## Al₁₂InMg₁₆ (space group #217)
r²SCAN results
phonon-limited resistivity at 300 K along the most conductive direction (r2SCAN, with any spin-orbit correction): 16.06 μΩ·cm

## alpha-Si₃Ta₅
r2SCAN, intrinsic part, bands filled at 300 K results
r2SCAN spin Hall conductivity with spin polarization parallel to the spin current: 250 ħ/e S/cm
σSH (r2SCAN): -984 ħ/e S/cm

## CaCoSi₂ (space group #63)
r²SCAN results
total magnetic moment per atom: 0.00 μ_B/atom

## Ba₄Cl₅Sb (space group #71), gap: own, wavelength: 2000, thickness: 500
r2SCAN with independent particles and HSEsol's gap results
difference in optical absorption threshold between polarizations: 0.93 eV
absorption coefficient at 2000 nm: 0.00 per μm
photovoltaic efficiency limit for an absorber thickness of 500 nm: 25.5 %
independent-particle electronic dielectric constant: 4.08

## S₂W (space group #160)
HSE06+D3 results
calculated energy gap: 1.32 eV
expt.: optical gap = 2.07 eV (3R)

## BiInS₃ (space group #62)
vdW-DF-cx results
total magnetic moment per atom: 0.00 μ_B/atom

## InNaO₂ (space group #166)
AMSET without the carriers' screening of phonons (r2SCAN's bands fitted to HSE06's, with spin-orbit coupling) results
relative contribution of polar optical phonons to hole scattering in the pure crystal at 600 K: 92 %
thermoelectric power factor (PF) anisotropy ratio, best/worst axis, with hole doping optimized for the best axis (AMSET, T = 600 K): 7.4
doping-optimised p-type AMSET power factor along the most favourable axis at 600 K: 11.4 μW/(cm K²)
AMSET-predicted p-type electrical conductivity at a carrier density of 10¹⁹ cm⁻³ and T = 600 K: 1 S/cm
AMSET carrier mobility at a p-type doping level of 10¹⁹ cm⁻³ and T = 600 K: 1 cm2/V·s

## ordered Cd₀.₅Zn₀.₅Te (space group #122), temperature: 300, mass of: Cd, mass: 24.3
Boltzmann equation in r2SCAN+rVV10, with Cd's mass set to 24.3 results
average lattice thermal conductivity at 300 K (BTE, r2SCAN) with the atomic mass of one element changed: 10.23 W/mK
lattice thermal conductivity along the most conductive direction at 300 K (BTE, r2SCAN, atomic mass of one element changed): 10.25 W/mK
lattice thermal conductivity along the least conductive direction at 300 K (BTE, r2SCAN, one element's atomic mass modified): 10.23 W/mK
r2SCAN-BTE phonon thermal conductivity anisotropy factor (highest/lowest direction) at 300 K after changing the atomic mass of one element: 1.00
direction-averaged κL at 300 K without isotope scattering (r2SCAN phonon BTE, modified atomic mass for one element): 10.49 W/mK
mean fractional linewidth ⟨Γ/ω⟩ at T = 300 K from the phonon BTE (r2SCAN, one element assigned a different mass): 1.27 %

## κ-CoMo₄Zr₉
r²SCAN results
modulus of rigidity: 37 GPa
E: 102 GPa

## GaLuO₄Zn (space group #160)
r2SCANh results
calculated energy gap: 3.78 eV

## AlCuP₂S₆ (space group #146)
r2SCAN+rVV10, for one domain at 0 K results
abs(d33): 2.9 pC/N

## BeSnP2 (space group I-42d), temperature: 300
r2SCAN+rVV10 results
lattice contribution to the c-axis thermal conductivity at 300 K from Boltzmann transport theory at the r2SCAN level: 32.55 W/mK

## Fe₃SiZr₂(101̄1) (space group #194)
r²SCAN results
surface energy: 2.47 J/m2

## BaLa5Bi6 (space group C2/m)
r2SCAN+rVV10 results
total magnetic moment per atom: 0.00 μ_B/atom

## K2NaInP2 (space group Ibam)
HSE results
ion-clamped dielectric constant: 5.76
frequency of the lowest Γ-point optical mode: 69 cm^-1
maximum zone-center phonon frequency with LO-TO splitting: 292 cm^-1

## GaHgSbTe (space group #160), temperature: 300
HSE results
maximum directional lattice thermal conductivity κ_lat at T = 300 K (BTE with HSE06 force constants): 3.07 W/mK
isotopically pure mean κL at 300 K (HSE06, BTE): 2.72 W/mK
four-phonon scattering rate normalized to the total rate for heat-carrying phonons at 300 K (BTE at the HSE06 level): 24.4 %
Λ50 at 300 K (phonon BTE, HSE06): 22.6 nm
HSE06 lattice thermal conductivity in the a direction at 300 K from the phonon BTE: 3.07 W/mK
HSE06-BTE κl ∥ b at 300 K: 3.07 W/mK

## Y4AgIn3 (space group P4/mmm)
r²SCAN results
E_f: -0.54 eV atom⁻¹

## ZnBe2Te3 (space group Cc)
r2SCAN+rVV10 results
mean atomic volume: 24.3 A^3/atom

## Nb₂Pd₉Zr(116) (space group #139)
r²SCAN results
work function: 4.72 eV

## CoIr (space group #187)
r²SCAN results
incompressibility: 287 GPa

## BiSb3Te6 (space group Pm), temperature: 300, bands: hse06
Boltzmann transport with scattering in proportion to the density of states (r2SCAN's bands fitted to HSE06's, with spin-orbit coupling) results
Seebeck coefficient S at 300 K and zero doping for a scattering rate proportional to the density of states: -145 μV K⁻¹

## As₃CuSn₂(110) (space group #9)
r2SCAN+rVV10 results
surface energy: 0.78 J/m2

## wurtz-stannite Cu₂MgSe₄Si
r2SCANh results
total magnetic moment per atom: 0.00 μ_B/atom

## BeS₄Y₅(110) (space group #87)
r²SCAN results
work function: 2.64 eV